Calculated properties

## BaMgSnBi in I4/mmm
r²SCAN+rVV10 results
volumetric mass density: 6.08 g/cm3
energy relative to competing phases: 104 meV/atom
atomization energy per atom: 3.18 eV atom⁻¹
D(E_F): 0.30 per eV per atom

## half-Heusler LiInSi
r²SCAN+rVV10 results
volumetric mass density: 4.15 g/cm3
energy relative to competing phases: 39 meV/atom
atomization energy per atom: 3.23 eV atom⁻¹

## Be4SiP4 in P-43m, no. 215
r2SCAN results
volumetric mass density: 2.37 g/cm3
atomization energy per atom: 3.96 eV atom⁻¹
D(E_F): 0.044 per eV per atom

## X1-lutetium oxyorthosilicate
r2SCAN results
volumetric mass density: 7.83 g/cm3
energy relative to competing phases: 19 meV/atom
atomization energy per atom: 7.04 eV atom⁻¹
observed: Lu2SiO5 (C2/c): density = 7.4 g/cm³ (298 K, Ce-activated)

## Li2NiSnO4 in P4122, no. 91
r²SCAN+U results
volumetric mass density: 5.42 g/cm3
energy relative to competing phases: 6 meV/atom

## Co2Si (dicobalt silicide) in Pnma, no. 62
r2SCAN results
volumetric mass density: 7.74 g/cm3
energy relative to competing phases: 4 meV/atom
atomization energy per atom: 5.02 eV atom⁻¹
D(E_F): 0.47 per eV per atom
observed: density = 7.28 g/cm³ (C37)

## TiNb2 in P-3m1
r2SCAN results
volumetric mass density: 7.31 g/cm3
energy relative to competing phases: 13 meV/atom
atomization energy per atom: 5.81 eV atom⁻¹
D(E_F): 1.38 per eV per atom

## Bi6Sn4Te5 in P-3m1
r²SCAN+rVV10 results
volumetric mass density: 7.88 g/cm3
energy relative to competing phases: 17 meV/atom
atomization energy per atom: 2.94 eV atom⁻¹
D(E_F): 0.39 per eV per atom